Simulation summary

Q: What does r²SCAN+rVV10 give for a Hf atom (in C7H12HfNO; bonded to O, N and 5 C, and to 2 O of the surface) of the adsorbed product of the step O-Hf(C5H5)(NMe2)2* + H2O → O-Hf(C5H5)(NMe2)(OH)* + HNMe2 (earlier: HfCp(NMe2)3 binds at O-H and loses NMe2 as HNMe2) on surface-hydroxylated m-ZrO2(-111) (4.5 OH_br/nm²) (0.75 nm⁻² coverage) (remark: the product may have lower forms)?
A: The bond length Hf-O is 2.09 Å, the bond length Hf-N is 2.18 Å, the shortest bond length Hf-C is 2.55 Å, the longest bond length Hf-C is 2.56 Å, the shortest bond length Hf-O (to the surface) is 1.94 Å and the longest bond length Hf-O (to the surface) is 2.17 Å.

Q: What does harmonic transition-state theory on RPBE//rev-vdW-DF2 give for the reaction CHCO* → CHC* + O* on Ir(111)?
A: The log10 of the forward rate constant in s⁻¹ (200 °C) is -10.9, the log10 of the forward rate constant in s⁻¹ (300 °C) is -6.8, the log10 of the forward rate constant in s⁻¹ (400 °C) is -3.9 and the log10 of the backward rate constant in s⁻¹ (300 °C, per site at unit coverages) is 1.4.